Computed values

GGA-PBEsol predicts that YCu2Ge2 [I4/mmm] has a volume of 16.4 Å³/atom.
DFT-LDA gives GaB₃Sb₂P₂ [Cmm2, no. 35] a volume of 16.3 Å³/atom.